Task: estimate the DD-PBE0 result for F on O's site in amorphous Ga-Zn oxide (Ga:Zn = 5:1) (remark: a learned potential made the glass; not checked against measurements; the sites that gave a value needn't be typical).
Answer: intersite standard deviation of the energy change on filling the oxygen vacancy (per ½F$_2$ consumed, vacant site charge 0, filled site charge +1, ε$_F$ at the CBM) 0.57 eV and intersite standard deviation of the energy change on filling the oxygen vacancy (per ½F$_2$ consumed, vacant site charge +2, filled site charge +1, ε$_F$ at the CBM) 0.47 eV